First-principles data

1. La5RuSn3 (P6_3/mcm): r2SCAN La 5d orbital occupancy per atom 2.0, mean energy of the filled lanthanum 5d states measured from the Fermi level -1.63 eV, La 4f orbital occupancy per atom 0.2, mean energy of the filled lanthanum 4f states measured from the Fermi level -1.12 eV, Ru 4d orbital occupancy per atom 7.4, mean energy of the filled ruthenium 4d states measured from the Fermi level -1.77 eV